First-principles data

crystal & symmetry & case & theory & remark & result \\
\hline
hexagonal Mg3Pd2Ag3 & P-62m & (10-10) surface, 6.3 Å film & DFT-PBEsol & - & workfunction 4.1 eV \\
rhombohedral Mg2RuGa3 & R-3m & neutral Ga antisite on the Ru site (Ga_Ru), 24-atom cell, from the pure elements & DFT-HSE06 & doubtful: it includes the strain energy of another functional's geometry & formation enthalpy 2.3 eV \\
rhombohedral BaMg2Ag4Zn & R-3m & (11-20) surface, 4.6 Å film & DFT-HSE06 & doubtful: it includes the strain energy of another functional's geometry & surface energy 0.6 J/m² \\
monoclinic Hf3V8Mo & Cm & neutral Hf vacancy defect (Va_Hf) (next to 3 Hf, 1 Mo and 12 V), 36-atom cell, from the pure elements & r2SCAN+SOC & doubtful: it includes the strain energy of another functional's geometry & formation enthalpy 4.2 eV \\